First-principles data

Q: What does PBE give for LaY (P3m1)?
A: The density of states within about 0.2 eV of the Fermi level is 1.569 states/eV per atom.

Q: What does PET-OMat-S (machine-learned potential) give for Ni3Pd3FeMn (P-4m2) (biaxially strained by +1% in the (001) plane)?
A: The volume is 13.2 Å³/atom.